Q: What does r2SCAN+rVV10 give for the etch step H(g) → H (on the site's neighbour Si), with none of the surface's bonds parted, though Si-Si is stretched to 2.9 Å (the first reaction of H• near the C-Si back bond of (*Si)2(*SiH)CH; C in place of the reacting Si atom) on silicon (100) surface in the 2×1 reconstruction with one hydrogen atom at each end of every dimer (1.18 nm² slab model) (remark: this method missed its lab check on barriers; another bond may react more easily; no saddle was found; semilocal DFT tends to lower or remove radicals' barriers)?
A: The activation barrier (from the start of the path) is 0.00 eV.

Q: What does r2SCAN with half a core hole give for an O atom (of a hydroxyl; neighbours Ga at 1.88 Å (which has 4 O), Ga at 1.91 Å (5 O); H at 0.984 Å; 0.98 Å from the defect) at interstitial H (charge +1; as a hydroxyl; nearest metals Ga at 2.6 Å, Ga at 2.6 Å, Ga at 2.7 Å, Ga at 3.1 Å and In at 3.3 Å) in amorphous indium gallium oxide with an atomic In:Ga ratio of 1:2 (1 eV broadening applied, energy calibrant: measured ZnO peak) (remark: not checked against measurements; a learned potential made the glass; includes a lasting rearrangement of the glass)?
A: The peak cross-section of the O K-edge absorption (1st of 2 peaks) is 1.07 Mb and the peak cross-section of the O K-edge absorption (2nd of 2 peaks) is 1.30 Mb.

Q: What does r²SCAN give for an O atom (bonded to 3 Ga; 2.45 Å from the defect) at an O vacancy with two H 4.2 and 7.2 Å away (charge +2; as one H on metal and a hydroxyl; the missing O was bonded to 3 Ga; the metals nearest to the vacant site are Ga at 1.9 Å, Ga at 2.2 Å, Ga at 2.3 Å, Ga at 3.0 Å and Ga at 3.0 Å) in amorphous indium gallium oxide with an atomic In:Ga ratio of 1:5 (remark: such values missed their lab check; a learned potential made the glass)?
A: The quadrupole coupling C_Q of ¹⁷O is 4.72 MHz and the field-gradient asymmetry η is 0.85.

Task: estimate the GGA-PBEsol result for the band of the antisymmetric Ru-O stretch of O bonded to four Ru (the higher in wavenumber of 2 such; one mode per cell) at the reacting site after the step RuCp2 → Ru(C5H5)* + C5H5* on p(2×2)-O on Ru(0001) at a quarter monolayer in hcp hollows (A_cell = 1.0 nm²) (remark: such values missed their lab check in r2SCAN+rVV10; the product may have lower forms).
Answer: harmonic wavenumber 521 cm-1

Q: What does LAK ΔSCF on r2SCAN geometries give for a metal with a share of the trapped electrons at interstitial H (charge -1; with two electrons trapped on metals) in amorphous In-Ga-Zn oxide (In:Ga:Zn = 3:1:1) (remark: not checked against measurements; a learned potential made the glass; most sites may ionize in a larger cell; some sites aren't minima in HSE06; some sites include a lasting rearrangement of the glass; most sites are probably less stable than at charge +1)?
A: The scatter (1σ) of the core-level Zn 2p binding-energy shift (over 8 sites where that is Zn) is 0.22 eV.

Q: What does HSE give for a defect pair of substitutional hafnium on the aluminum site and substitutional oxygen on the nitrogen site in w-AlN (charge +1, spin 1/2, about C1 symmetry, nucleus: Al with 4 N at 1.88 to 1.90 Å, 5.32 Å from the atom with the most spin) (remark: the isotropic part lacks core polarization)?
A: The principal ²⁷Al hyperfine value (smallest in size) is 23.2 MHz, the principal ²⁷Al hyperfine value (middle in size) is 23.4 MHz and the principal ²⁷Al hyperfine value (largest in size) is 28.3 MHz.

Task: estimate the RPBE//r2SCAN+rVV10 result for a neutral In atom on Ge's site in Ge(001)-(2×1):H (lateral cell area of 1.28 nm²) (remark: r2SCAN+rVV10 missed its lab check).
Answer: segregation energy from the ninth atomic layer to the top atomic layer (negative if favourable) -0.21 eV, segregation energy from the ninth atomic layer to the second atomic layer (negative if favourable) -0.09 eV, segregation energy from the ninth atomic layer to the third atomic layer (between the dimer rows) (negative if favourable) -0.33 eV, segregation energy from the ninth atomic layer to the third atomic layer (under a dimer row) (negative if favourable) 0.28 eV, segregation energy from the ninth atomic layer to the fourth atomic layer (between the dimer rows) (negative if favourable) -0.15 eV and segregation energy from the ninth atomic layer to the fourth atomic layer (under a dimer row) (negative if favourable) 0.26 eV

Task: estimate the r2SCAN with HSE06 band edges result for Er on B's site in Al7BN8 in Cm (an ordered alloy) (remark: a charge may not be stable; a further charge may be stable).
Answer: highest stable charge 1 e

Task: estimate the DD-r2SCAN result for Au on Ga's site in zinc-blende GaAs in F-43m (net spin 2 μB at charge 0 and 1 μB at charge -1) (remark: the spin is unsure; such values missed their lab check).
Answer: vertical emission energy if radiative (electron capture at charge 0) 0.79 eV, vertical photoionization energy (electron release from charge -1) 1.00 eV, vertical emission energy if radiative (hole capture at charge -1) 0.35 eV and vertical photoionization energy (hole release from charge 0) 0.56 eV

Q: What does ωB97M-V/SMD//B3LYP-D4 give for F⁻-induced Mo–O bond scission in the MoO3 model cluster MoO2(OH)-OMoO2OH in water (no additional explicit waters, 1 M etchant, path with the incoming group binding the metal first) (remark: this method missed its lab check; the vibrations don't confirm a saddle; the metal has fewer neighbors than in many solids, so may react far more easily than its film; the metal may hold too few waters; with so few waters the barrier may be far off; ωB97M-V's barriers on metals are below measured ones; forms with a further bridge, which can be much lower, were left out)?
A: The Gibbs energy barrier at 25 °C (largest rise from the reactants or any minimum reached first) is 22.6 kJ/mol and the log10 of the Eyring rate per bond in s⁻¹ (25 °C, 1 mol/L of etchant) is 8.8.

Task: estimate the PBEsol (partly with r2SCAN force constants) + T-matrix result for substitutional hydrogen on the oxygen site in monoclinic ZrO2 (3-fold O site, q = -1) (remark: not checked against measurements; the defect's scattering is probably a little low; a charged defect's resonance can depend on the cell's size; the change in the bonds probably reaches beyond the atoms calculated; the host's anharmonic force constants fit less well than usual; rough, as an atom is too loosely held to be harmonic; sensitive to a small gap between the defect's levels).
Answer: lowest resonant phonon-scattering frequency (sharp or broad, from the scattering phase shifts) 3.7 THz

Q: What does harmonic transition-state theory on RPBE//rev-vdW-DF2 give for the reaction CN* → C* + N* on Rh(100)?
A: The log10 of the forward rate constant in s⁻¹ (200 °C) is -5.2, the log10 of the forward rate constant in s⁻¹ (300 °C) is -2.1, the log10 of the forward rate constant in s⁻¹ (400 °C) is 0.1 and the log10 of the backward rate constant in s⁻¹ (300 °C, per site at unit coverages) is -6.1.